Calculated properties

crystal  case  method  Hirshfeld charge on the Mo atom [e]  Hirshfeld charge on the H atom [e]  Hirshfeld charge on each F atom [e]  Hirshfeld spin population on the Mo atom  Hirshfeld spin population on the H atom  Hirshfeld spin population on each F atom
gaseous MoHF2⁺  triplet, cation of: difluorohydridomolybdenum  ωB97X-D3(BJ)  1.21  -0.01  -0.10  1.94  0.03  0.01